Simulation summary

According to MS-B86bl, BaPbHfZrO₆ (Cm, No. 8) has an energy of mixing from BaPbHf2O6 and BaPbZr2O6 in the Imm2 structure of -0.195 meV/atom.